First-principles data

According to DFT-PBEsol, HfSiO4 (space group P2) has a mean bond length between the Hf site and its 4 nearest neighbours of 1.948 Å.
At the DFT (r2SCAN) level, Hf₃Ge₃N₈ (space group C2) (remark: doubtful) shows a mean bond length between the Hf site and its 4 nearest neighbours of 2.084 Å.
According to DFT (LDA), HfSiN₂O (space group Cc) has a mean bond length between the Hf site and its 4 nearest neighbours of 2.036 Å.